Task: estimate the PBEsol result for the (11-20) surface of Ga2AsSb (space group R3m) (6.3 Å film).
Answer: conduction band minimum below the vacuum level 4.76 eV

Task: estimate the PBE result for rutile-type SiO2(110) surface (11.8 Å thin film).
Answer: conduction band minimum below the vacuum level 3.85 eV
Experimentally, SiO2 (amorphous) has an electron affinity of 0.9 eV (298 K).